crystal & symmetry & method & onset of direct absorption at 1 per μm [eV] & calculated onset above band gap [eV] & onset of direct absorption at 10 per μm [eV] & direct absorption at 589 nm [per μm] & efficiency of an ideal solar cell 0.5 μm thick by direct absorption [%] \\
\hline
TeOF2 & Pnna & r2SCAN+rVV10 shifted to the HSE06 gap & 4.92 & 0.50 & 4.98 & 0.00 & 0.0 \\
Ba3WN4 & Pbca & r2SCAN shifted to the HSE06 gap & 3.04 & 0.12 & 3.37 & 0.00 & 4.2 \\
Cs2MnI4 & P2_1/m & r2SCAN+U+rVV10 shifted to the HSE06 gap & 4.49 & 0.08 & 4.97 & 0.00 & 0.0 \\
Ba6EuCl2F12 & P-6 & r2SCAN shifted to the HSE06 gap & 4.47 & 1.16 & 9.71 & 0.00 & 0.3 \\
PbAc2S4 & I-42d & r2SCAN shifted to the HSE06 gap + SOC & 2.85 & 0.25 & 3.08 & 0.00 & 6.1 \\
FeClF6 & P2_1 & r2SCAN+U+rVV10 shifted to the HSE06 gap & 5.11 & 0.05 & 5.79 & 0.00 & 0.0 \\
PuGeF7 & P21 & r2SCAN shifted to the HSE06 gap & 3.68 & 0.01 & 7.00 & 0.00 & 0.4 \\
apatite-type barium chloroarsenate & - & r2SCAN shifted to the HSE06 gap & 6.51 & 0.36 & 7.16 & 0.00 & 0.0 \\
KZnNpO5 & C2/c & r2SCAN shifted to the HSE06 gap & 3.55 & 0.67 & 3.77 & 0.00 & 1.8 \\
FeF4 (iron tetrafluoride) & P2_1/c & r2SCAN+U+rVV10 shifted to the HSE06 gap & 3.44 & 0.27 & 3.93 & 0.00 & 1.2 \\
RbK2InCl6 & R3 & r2SCAN+rVV10 shifted to the HSE06 gap & 5.49 & 0.16 & 5.71 & 0.00 & 0.0 \\
Na2Cm2Ti3O10 & I4/mmm & r2SCAN shifted to the HSE06 gap & 4.07 & 0.55 & 4.79 & 0.00 & 0.2 \\
C18H18O6Zn & C2 & r2SCAN+rVV10 shifted to the HSE06 gap & 3.88 & 0.24 & 3.89 & 0.00 & 0.1 \\
ScHfTaO6 & P4_2nm & r2SCAN shifted to the HSE06 gap & 5.68 & 0.57 & 5.73 & 0.00 & 0.0 \\
NaZnAsO4 (sodium zinc arsenate) & P6_3 & r2SCAN shifted to the HSE06 gap & 5.28 & 0.31 & 5.83 & 0.00 & 0.0 \\
RbPuO3(SeO3) & P1 & r2SCAN shifted to the HSE06 gap & 2.98 & 0.01 & 3.19 & 0.00 & 4.7 \\